Er2NO (R-3m) | r²SCAN (remark: not the ground state) | magnetization M: 1.40 Bohr magnetons per atom
Hf3S4Te2 (P3m1) | HSE06+D3(BJ) (remark: doubtful: it includes the strain energy of another functional's geometry) | formation energy from the elements: -1.54 eV atom⁻¹